Compound & Space group & Functional & Remark & top zone-centre optical mode [cm⁻¹] \\
\hline
monoclinic AgAuNi2Sn4 & P2/m & DFT (PBEsol) & without LO-TO splitting & 232 \\